Computed values

Q: What does DFT-r2SCAN give for a Ga atom (bonded to 6 O; to 5 O without the defect; 2.41 Å from the defect) at interstitial H (charge -1; as a hydroxyl; nearest metals Ga at 2.4 Å, Ga at 2.5 Å, Zn at 2.5 Å, Ga at 2.6 Å and In at 2.7 Å) in amorphous InGaZnO4 (cooled at 3 K/ps) (remark: such values missed their lab check; a learned potential made the glass; metals trap two of the electrons, and in HSE06 such forms are almost never as stable as charge +1; includes a lasting rearrangement of the glass)?
A: The C_Q (e²qQ/h) of ⁷¹Ga is 17.1 MHz and the quadrupolar asymmetry parameter η_Q is 0.80.